Computed values

r2SCAN+rVV10 and r2SCAN gives silver aluminum tin selenide (AgAlSnSe₄) (I4̄, No. 82) (remark: signs depend on the cell's orientation) a piezo constant e14 of -0.20 C m⁻², a piezo constant e15 of -0.01 C m⁻², a piezo constant e31 of 0.06 C m⁻² and a piezo constant e36 of -0.20 C m⁻².
r2SCAN+rVV10 predicts that BaTb2S4 (Pnma) has a heat capacity per unit mass at constant volume and 298 K of 0.280 kJ/(kg K).
r²SCAN gives CaCdGe (P-62m) a calculated band gap E_g of 0.00 eV.
r2SCAN+rVV10 predicts that cesium lithium scandium chloride (Cs₂LiScCl₆) (R3̄m, No. 166) has a formation energy relative to the convex hull of 0.0 meV per atom, a cohesive energy E_c of 3.99 eV atom⁻¹ and a crystal density of 3.28 g/cm³.
r2SCAN+U predicts that CoIrAsO₆ (P3̄1c, No. 163) (at 600 K) has a lattice thermal conductivity of 4.6 W/(m K), a k_L (no isotope scattering) of 4.7 W/(m K), a lattice thermal conductivity of a polycrystal with 100 nm grains of 3.5 W/(m K), a lattice thermal diffusivity of 1.3 mm²/s, a volumetric specific heat at constant volume of 3.64 MJ/(m³ K) and an anharmonic phonon line width in % of frequency (heat-capacity-weighted average) of 3.3.
r²SCAN predicts that samarium gold oxide (Sm₃AuO₆) (P1̄, No. 2) has a vibrational frequency with the highest IR intensity of 316 1/cm, an intensity of the strongest infrared line of 1291 km/mol, a sum of IR intensities of 7541 km/mol and a highest infrared-active longitudinal optical mode frequency of 670 1/cm.
r2SCAN+U gives cubic perovskite TlCoF₃ a one-dimensional r.m.s. amplitude of vibration of thallium atoms at 0 K of 0.040 Å, a one-dimensional r.m.s. amplitude of vibration of cobalt atoms at 0 K of 0.041 Å and a one-dimensional r.m.s. amplitude of vibration of fluorine atoms at 0 K of 0.068 Å.
HSE06 + SOC predicts that holes in strontium aluminum hydride (SrAl₂H₂) (P3̄m1, No. 164) has a thermopower S with 1e+18 carriers/cm³ at 300 K of -25 uV/K, a thermopower S with 1e+19 carriers/cm³ at 300 K of -23 uV/K, a thermopower S with 1e+20 carriers/cm³ at 300 K of 4 uV/K and a thermopower S with 1e+21 carriers/cm³ at 300 K of 16 uV/K.